crystal, case, method, remark, "ΔE_rem (minimum over sites found, any ligands supplied by the surface) [eV]"
"I adsorbed on clean NiAl(110), coverage 13.0 nm⁻²", "removal of one surface atom as AlI3(g), 0.92 nm² supercell", RPBE//r2SCAN+rVV10, "not checked against measurements; a rebuilt layer, which a real surface needn't reach; an upper bound", -2.14
"AlN(0001) surface with 3/4 ML NH2 and 1/4 ML NH3 atop Al, after substitution of Cl for 9.0 NH2 per nm²", "removal of one surface atom as AlCl3(g), 1.00 nm² supercell", HSE06//r2SCAN+rVV10, not checked against measurements; an upper bound; the polar slab has an unscreened field, 3.59
HF-modified wurtzite ZnO(10-10) (8.9 molecules/nm² adsorbed on the clean surface), "removal of one surface atom as ZnF2(g), 1.34 nm² supercell", HSE06//r2SCAN+rVV10, "not checked against measurements; a rebuilt layer, which a real surface needn't reach; an upper bound", 2.59
initially bare m-HfO2(-111) after substitution of 1.5 O/nm² by 2 Br per O removed, "removal of one surface atom as HfBr4(g), 1.31 nm² supercell", r2SCAN+rVV10, not checked against measurements; an upper bound, 9.25
"I-adsorbed Ir(111) (θ = 5.2 I/nm², initially adsorbate-free surface)", "removal of one surface atom as Ir(g), 0.76 nm² supercell", RPBE//r2SCAN+rVV10, not checked against measurements; an upper bound, 7.09
clean p(2×2)-reconstructed Si(100) surface with asymmetric (buckled) dimers after uptake of 3.4 HCl/nm², "removal of one surface atom as SiCl(g), 1.18 nm² supercell", RPBE//r2SCAN+rVV10, not checked against measurements; an upper bound, 5.22
"rearranged form of fluorinated β-Ga2O3(010), with terminal F and bridging F, after replacing 1.5 O per nm² by 2 F each", "removal of one surface atom as GaF3(g), 1.37 nm² cell", RPBE//r2SCAN+rVV10, not checked against measurements; an upper bound, 1.30
initially bare a-InGaZnO4 after replacement of 3.4 O/nm² with F (2 F per O replaced), "removal of one surface atom as InF3(g), 1.16 nm² supercell", r2SCAN+rVV10, "not checked against measurements; a rebuilt layer, which a real surface needn't reach; an upper bound; one patch of a glass that a learned potential made", 7.04
"(101) surface of anatase TiO2, initially clean, following adsorption of 7.8 HBr nm⁻²", "removal of one surface atom as H2O(g), 1.16 nm² supercell", HSE06//r2SCAN+rVV10, "not checked against measurements; a rebuilt layer, which a real surface needn't reach; an upper bound", 0.68
"Mo(110) + 0.5 ML O (2×1, 3-fold hollow) + 10.7 F(ads) per nm²", "removal of one surface atom as MoOF4(g), 1.12 nm² supercell", RPBE//r2SCAN+rVV10, "not checked against measurements; a rebuilt layer, which a real surface needn't reach; an upper bound", 0.23
"I-adsorbed Cu(110) (θ = 11.2 I/nm², initially adsorbate-free surface)", "removal of one surface atom as Cu(g), 0.72 nm² supercell", RPBE//r2SCAN+rVV10, "not checked against measurements; a rebuilt layer, which a real surface needn't reach; an upper bound; r2SCAN+rVV10's magnetism here may be an artefact", 3.49
"fluorinated (111) surface of bixbyite In2O3 with 3.4 bridging F atoms per nm², following adsorption of 1.1 HF per nm²", "removal of one surface atom as H2O(g), 1.78 nm² supercell", RPBE//r2SCAN+rVV10, "not checked against measurements; a rebuilt layer, which a real surface needn't reach; an upper bound", 0.82